Calculated properties

- Al3Ta2N3O4 (space group I-4m2): MACE-MPA-0 (machine-learned potential) lowest optical-branch frequency at the BZ center (negative for an imaginary mode) -290.6 1/cm